Simulation summary

SCAN+rVV10 run on NbPt (Amm2, orthorhombic) finished: electronic density of states near the Fermi level (within about 0.2 eV) = 0.819 states/eV per atom
PBEsol run on NiAlSb (F-43m, cubic) finished: electronic density of states near the Fermi level (within about 0.2 eV) = 0.286 states/eV per atom, mean Fermi velocity ⟨v_F⟩ = 6.957 10⁵ m/s
optPBE-vdW run on Si5C (P3m1, trigonal), -1.6% biaxial strain in the (0001) plane finished: electronic density of states near the Fermi level (within about 0.2 eV) = 0.099 states/eV per atom, E_strain = 5.906 meV per atom, average in-plane stress (σ_xx + σ_yy)/2 (tensile > 0) = -3.307 GPa
r2SCAN-L run on Al4N3P (P3m1, trigonal) finished: electronic density of states near the Fermi level (within about 0.2 eV) = 0.035 states/eV per atom